With HSE06, we obtain for interstitial H in amorphous In-Hf-Zn oxide (In:Hf:Zn = 3:1:2) (mean over samples) (remark: a learned potential made the glass; not checked against measurements; the RPA puts such levels lower in energy) a position of the (+1/-1) defect level below the bottom of the conduction band (energetically most favourable site for each charge, hydride centres only at -1) of -0.63 eV.
With HSE06, we obtain for interstitial H in a non-crystalline In-W-Zn mixed oxide (In:W:Zn = 3:1:2 by moles of metal) (averaged across samples) (remark: a learned potential made the glass; not checked against measurements; the RPA puts such levels lower in energy; single trapped electrons weren't searched, and may be lower in hybrids) a position of the (+1/-1) defect level below the bottom of the conduction band (energetically most favourable site for each charge, hydride centres only at -1) of -0.35 eV and a thermodynamic (+1/-1) level measured downwards from the conduction band minimum, with the site optimized separately for each charge state of 0.10 eV.
Calculations on O_i in low-density a-InGaZnO4 (ρ = 5.53 g/cm³) (at a site where it rests at charge 0 as a peroxide ion, with O bonded to Zn at 1.89 Å, In at 2.10 Å, and O bonded to Ga at 1.88 Å, Zn at 2.13 Å) with DD-PBE0 (remark: a learned potential made the glass; not checked against measurements, and a related check on crystals missed; one site in one model) yield a transition level (0/-2) below E_c of 1.54 eV and a transition level (0/-2) above E_v of 1.98 eV.
With HSE06, we obtain for an O vacancy in amorphous In-Sn oxide (In:Sn = 9:1) (mean over 4 sites with 3 In + 1 Sn around the O site) (remark: a learned potential made the glass; not checked against measurements; the RPA puts such levels lower in energy; some of its traps are shallow in r2SCAN, and may ionise in a larger cell; leaves out sites that trap nothing; at some sites another trap is over 1 eV lower) a transition level (+2/0) below E_c of -0.76 eV.
With HSE06, we obtain for interstitial O in a non-crystalline In-Ga-Zn mixed oxide (In:Ga:Zn = 4:2:3 by moles of metal) (site hosting a peroxo group at defect charge 0, one O having Zn and In neighbors at 1.91 and 2.18 Å respectively, its partner three In at 2.22, 2.28 and 2.31 Å) (remark: a learned potential made the glass; not checked against measurements, and a related check on crystals missed; a single hole may be bound too weakly; one site in one model; a lower form of another sort isn't counted) an acceptor level (0/-1) below E_c of 0.75 eV, a double acceptor level (-1/-2) below E_c of 1.41 eV, an acceptor level (0/-1) above E_v of 1.39 eV and a double acceptor level (-1/-2) above E_v of 0.72 eV.
Calculations on interstitial H in amorphous In-Si oxide (In:Si = 14:1) (mean over samples) with r²SCAN (remark: a learned potential made the glass; not checked against measurements; the RPA puts such levels lower in energy; some of its traps are shallow in r2SCAN, and may ionise in a larger cell) yield a thermodynamic (+1/-1) level measured downwards from the conduction band minimum, with the site optimized separately for each charge state of -1.11 eV.
Calculations on interstitial Ti in alpha-quartz GeO2 [P3121] with DD-RSH-CAM (remark: a lower state may be missing; less sure for a partly filled d or f shell; the host's gap may be too wide; this method missed its lab check) yield a donor level (+1/0) below E_c of 1.25 eV.
With HSE06, we obtain for O-site N in amorphous Ga-Zn mixed oxide ([Ga]:[Zn] = 1:2) (oxygen position formerly bound to one gallium (1.77 Å) and two zinc atoms (1.90, 1.96 Å)) (remark: a learned potential made the glass; not checked against measurements, and a related check on crystals missed; the RPA puts such levels lower in energy; one site in one model) a transition level (+1/-1) below E_c of 0.85 eV.
Calculations on F_O in amorphous In-Ga-Zn-O (In:Ga:Zn = 1:4:1) (at the oxygen site bound to gallium at 1.81 and 1.91 Å and to indium at 2.12 Å before defect formation) with DD-PBE0 (remark: a learned potential made the glass; not checked against measurements; one site in one model; one of its charges may have a lower form) yield a transition level (+1/-1) below E_c of -0.46 eV.
With r²SCAN, we obtain for interstitial H in a non-crystalline In-Sn-Zn mixed oxide (In:Sn:Zn = 1:1:1 by moles of metal) (realization no. 6 of the 150-atom cell) (remark: a learned potential made the glass; not checked against measurements; the RPA puts such levels lower in energy; the trap may ionise in a larger cell) a thermodynamic (+1/-1) level measured downwards from the conduction band minimum, with the site optimized separately for each charge state of -0.91 eV.
Calculations on O-site N in amorphous In-Ga mixed oxide ([In]:[Ga] = 1:5) (site-averaged) with HISS (remark: a learned potential made the glass; not checked against measurements, and a related check on crystals missed) yield a transition level (+1/-1) below E_c of 1.65 eV and a transition level (+1/-1) above E_v of 2.51 eV.
With HSE06, we obtain for interstitial H in amorphous Sn-Zn oxide (Sn:Zn = 1:1) (mean over sites) (remark: a learned potential made the glass; not checked against measurements; the RPA puts such levels lower in energy; some of its traps are shallow in r2SCAN, and may ionise in a larger cell) a transition level (+1/-1) below E_c of -0.68 eV and an E_C − ε(+1/-1) after any downhill hop in each charge state of -0.67 eV.
Calculations on interstitial H in amorphous In2O3 (in cells of 150 atoms) (realization no. 6 of the 150-atom cell) with HSE06 (remark: a learned potential made the glass; not checked against measurements; the RPA puts such levels lower in energy; the trap may ionise in a larger cell) yield a thermodynamic (+1/-1) level measured downwards from the conduction band minimum, with the site optimized separately for each charge state of -0.98 eV.
With r²SCAN, we obtain for interstitial O in a non-crystalline In-Ga-Zn mixed oxide (In:Ga:Zn = 5:1:6 by moles of metal) (site adopting a peroxide structure at charge 0, where one O sits 1.97 and 1.99 Å from two Zn and the other 2.15 and 2.24 Å from two In) (remark: a learned potential made the glass; not checked against measurements, and a related check on crystals missed; a single hole may be bound too weakly; one site in one model; includes a lasting rearrangement of the glass; a lower form of another sort isn't counted) a double acceptor level (-1/-2) below E_c of 0.88 eV and a double acceptor level (-1/-2) above E_v of 0.22 eV.